Task: estimate the HSE result for C_Si near the nitrided SiO2/4H-SiC(11-20) interface (on the 4H-SiC side, 3.7 Å from interface 1, site with 4 C nearest neighbors) (remark: one site in one model; shallow levels aren't counted).
Answer: stable charge with the Fermi level at the VBM of 4H-SiC 1 e and stable charge with the Fermi level at the CBM of 4H-SiC 0.00 e